Simulation summary

1. SrCdMnF6 (#102): HSE06 calculated least direct gap 4.06 eV
2. Y3RuRh2 (P4/mmm): r2SCAN volume 20 Å³/atom
3. RbKRuCl6 (#149): r2SCAN+rVV10 hole mass (in the ab plane) 17 m_e, hole mass (along c) 42 m_e
4. Sr2AgAu3In4 (#115): r2SCAN unscreened plasma energy of free electrons 5.04 eV, least unscreened plasma energy over polarisations 3.66 eV, lowest plasmon 9.70 eV, plasmonic quality −ε1/ε2 at 633 nm 0.86, sunlight absorbed by an opaque piece 31 %, daylight through a 10 nm film 33 %